{"compound": "CoSi", "space_group": "P2_13", "system": "suspended (100)-oriented film, 1.1 nm in thickness,, slab of 20 atomic layers ending in Co/Si on each side, both truncated 0.87 Å above the next Co/Si plane, 300 K, current flow along the in-plane <100> axis of higher conductance", "method": "DFT-r2SCAN", "remark": "not checked against measurements; magnetic here, unlike the bulk, perhaps spuriously; functionals differ widely on its moments", "ballistic conductance per width G/W at -0.2 eV relative to the Fermi level [G₀/nm]": 3.82, "ballistic conductance per width G/W at -0.1 eV relative to the Fermi level [G₀/nm]": 3.48, "ballistic conductance per width G/W at +0.1 eV relative to the Fermi level [G₀/nm]": 4.44, "ballistic conductance per width G/W at +0.2 eV relative to the Fermi level [G₀/nm]": 3.41}
{"compound": "Ag", "space_group": "Fm-3m", "system": "suspended (111)-oriented film, 1.42 nm in thickness,, 6-layer slab at 300 K, current in the [1-21] direction", "method": "PBEsol + non-self-consistent spin-orbit coupling on rescaled r²SCAN geometries", "remark": "not checked against measurements", "ballistic conductance per unit width [G₀/nm]": 15.6, "specific ballistic conductance Gb/A [×10¹⁵ S/m²]": 0.862, "conductance per unit cross section relative to bulk in the ballistic limit": 0.973, "relative conductivity σ/σ_bulk (constant-τ approximation, same τ for both)": 0.949}